Calculated properties

With HSE06, we obtain for S4SiSn2 (space group Cm) a mean distance from S to its nearest neighbour of 2.126 Å.
Calculations on Ag2BaGeS3Se (space group Cm) with r2SCAN yield a mean distance from S to its nearest neighbour of 2.220 Å and a mean distance from Se to its nearest neighbour of 2.357 Å.
With rVV10, we obtain for Pd2S3Se (space group P21) a mean distance from S to its nearest neighbour of 2.170 Å.